At the DFT (PBEsol) level, La2PbSnO6 (R-3, No. 148) (lattice fixed to that of La2PbTiO6) shows a static dielectric constant of 33. At the Stillinger-Weber (force field) level, ordered Cd0.5Zn0.5Se (P6_3mc, No. 186) (-3% (0001) biaxial strain) shows a volume of 24 Å³ per atom. According to PBE+D3(BJ), Cr2O3S3 (Cmm2, No. 35) has a density of 2.081 g/cm³, a mean distance to the nearest neighbour of 1.831 Å, a lattice constant a of 6.189 Å, a lattice constant b of 9.436 Å, a lattice constant c of 6.782 Å and a mean distance from the Cr site to its first shell of neighbours of 2.010 Å. At the rigid-ion Morse (force field) level, BaCaTi2O6 (I-42m) (remark: doubtful) shows a volume of 12 Å³ per atom. At the DFT-LDA level, double perovskite Ba2CaOsO6 (external pressure of 12 GPa) shows a net magnetic moment of 0.0 μB per atom. According to DFT (PBEsol), NbGeC2 (P3m1) (on the lattice of NbSiC2) has a mean distance to the nearest neighbour of 1.974 Å and a mean distance from the Ge site to its 4 nearest neighbours of 1.954 Å. At the hybrid DFT (HSE06) level, a two-dimensional crystal of WTe2 shows a computed band gap of 0.0 eV. At the DFT (PBEsol) level, PbSn (P4/mmm) shows a formation energy of 0.1 eV per atom.